P63/mmc Co(0001) on R-3m CdCN2(01-12) | r2SCAN+rVV10 (remark: this method failed a lab check: work of separation) | W<sub>sep</sub>: 1.20 J/m^2
Pbcn W2C(101) on P4/mmm TaRu(101) | r2SCAN+rVV10 | W<sub>sep</sub>: 4.89 J/m^2 | shortest interatomic distance across the interface: 2.14 Å | V<sub>CPD</sub>: -0.121 eV
zircon-type CaCrO<sub>4</sub>(101) covered by CsCl-type SmRh(110) | r2SCAN+rVV10 with HSE06 band edges (remark: this method failed a lab check: a barrier's change between two metals on one substrate; 4f levels left out) | n-SBH: 0.210 eV | p-SBH: 3.35 eV
PbBi<sub>2</sub>Te<sub>4</sub>/In2Se3-tet van der Waals heterostructure | r2SCAN+rVV10 with HSE06 band edges (remark: this method failed a lab check: barrier for holes) | valence band lineup (In<sub>2</sub>Se<sub>3</sub>-tet measured from PbBi<sub>2</sub>Te<sub>4</sub>): 0.0934 eV
fluorite-type PrH<sub>2</sub>(111) on top of chalcopyrite CaGeN<sub>2</sub>(110) | r2SCAN+rVV10 | shortest interatomic distance across the interface: 2.27 Å | interface dipole (ID): -0.441 eV
Fd-3m Lu2Sn2O7(110) on Fd-3m Ge(110) | r2SCAN+rVV10 with HSE06 band edges | valence band lineup (Lu<sub>2</sub>Sn<sub>2</sub>O<sub>7</sub> measured from Ge): -3.44 eV | conduction band lineup (Lu<sub>2</sub>Sn<sub>2</sub>O<sub>7</sub> measured from Ge): 0.337 eV
P-4m2 Si3Ge(112) [diamond structure (110)] on F-43m GaP(110) | r2SCAN+rVV10 with HSE06 band edges | valence band lineup (Si<sub>3</sub>Ge measured from GaP): 0.671 eV | conduction band lineup (Si<sub>3</sub>Ge measured from GaP): -0.717 eV
Pmc21 AlInN2(100) [wurtzite (11-20)] on I41/amd TiO2(101) | r2SCAN+rVV10 with HSE06 band edges | valence band lineup (AlInN<sub>2</sub> measured from TiO<sub>2</sub>): 2.28 eV | conduction band lineup (AlInN<sub>2</sub> measured from TiO<sub>2</sub>): 1.20 eV
C15 YPt<sub>2</sub>(100) on top of monoclinic Y<sub>2</sub>MoO<sub>6</sub>(010), lattice match 3 | r2SCAN+rVV10 | shortest interatomic distance across the interface: 2.14 Å | interface dipole (ID): -0.389 eV
rhombohedral Bi<sub>2</sub>Te<sub>2</sub>S(0001)/cubic ZnS(110) stack | r2SCAN+rVV10 with HSE06 band edges | valence band lineup (Bi<sub>2</sub>Te<sub>2</sub>S measured from ZnS): 1.07 eV | conduction band lineup (Bi<sub>2</sub>Te<sub>2</sub>S measured from ZnS): -2.10 eV
ML WSSe (S side down) on a Cu(111) electrode | r2SCAN+rVV10 | unrelaxed separation energy per unit area: 0.805 J/m^2 | interface distance d: 2.43 Å | contact work function: 5.04 eV | vacuum level change (sheet-covered minus bare surface): -1.28 eV
a-YO<sub>1.29</sub>N<sub>0.14</sub>/4H-SiC | DFT-r2SCAN (remark: a learned potential made the glass) | gate dielectric density: 4.94 g cm⁻³ | high-frequency dielectric constant of the insulator: 4.06
WS<sub>2</sub>/MoTe<sub>2</sub> van der Waals heterostructure | r2SCAN+rVV10 with HSE06 band edges | conduction band lineup (WS<sub>2</sub> measured from MoTe<sub>2</sub>): -0.0616 eV
hcp Os(0001) on top of rock-salt CdO(100) | r2SCAN+rVV10 | shortest interatomic distance across the interface: 2.27 Å | interface dipole (ID): 1.64 eV
hexagonal Zr(0001) on top of trigonal SnS<sub>2</sub>(0001) | r2SCAN+rVV10 | shortest interatomic distance across the interface: 2.34 Å | interface dipole (ID): -1.59 eV
B2 ErMg(111) on top of hexagonal AcCl<sub>3</sub>(10-10) | r2SCAN+rVV10 (remark: this method failed a lab check: work of separation) | W<sub>sep</sub>: 0.595 J/m^2